bare Ir(111), tricarbonyl(trimethylenemethane)ruthenium adsorbed on a full inhibitor layer of aniline (bound by aniline → aniline*; 1.3 per nm²), less one molecule per cell,, 1.59 nm² cell
functional: r²SCAN+rVV10
d<sub>min</sub>(C_molecule–Ir_surface): 2.00 Å
d<sub>min</sub>(Ru_molecule–Ir_surface): 2.50 Å
h(Ru) of the precursor above the uppermost heavy atom of the unperturbed layer: -0.1 Å
net Bader charge of the adsorbed molecule: -0.60 e